DFT results

* ZrCuGe2 [P4/nmm]: DFT-PBEsol average volume per atom 16 Å3/atom
* SrCoZn6 [P4/mmm, no. 123]: vdW-DF2 average volume per atom 21 Å3/atom